The etch step (*Si)(*SiH)2SiH + HF(g) + NH3(g) → (*Si)(*SiH)2SiF + H2(g) + NH3(g) (HF replacing H, with NH3 as the proton's relay) on H/Si(110) at a coverage of one H on every top-layer Si atom (periodic slab with a lateral area of 1.25 nm²) was studied in HSE06-D3(BJ)//r2SCAN+rVV10 with a ωB97M-V cluster correction (remark: not checked against measurements), where its combined adsorption energy E_ads of both molecules in the pre-reaction complex (negative if favourable) equals -0.81 eV, its overall reaction energy (isolated reactants to isolated products) equals -0.93 eV, its ΔE (separated reactants → adsorbed products) equals -1.18 eV and its energy change on desorption of both gaseous product molecules equals 0.25 eV.